Calculated properties

[DFT (PBEsol)] Ni in place of Cu at a Σ5 symmetric tilt grain boundary in FCC Cu (boundary plane (310), tilt axis [001]), one Ni atom per 0.20 nm² of boundary, pulled along its normal at 0 K with the lateral lattice held, 40-site bicrystal 3.6 Å across at its narrowest with boundaries 12 Å apart, strain counted from the clean bicrystal's length, tension positive (remark: the boundary hardly binds this guest, so it's unlikely to reach this coverage): normal stress (at 15.75% strain) = 18.6 GPa